Computed values

compound & case & method & mean Bader charge of Sr [e] & mean Bader charge of Hf [e] & mean Bader charge of Zr [e] & mean Bader charge of O [e] \\
\hline
Sr-doped monoclinic Hf0.5Zr0.5O2 (P21/c) with Sr on 6.25% of cation sites and charge-compensating vacancies on 3.12% of O sites & clamped to the polar phase's (001) plane at +2% biaxial strain, in its own lowest orientation, one quasi-random Hf15Zr15Sr2O62 cell & r2SCAN+rVV10 & 1.60 & 2.71 & 2.67 & -1.35 \\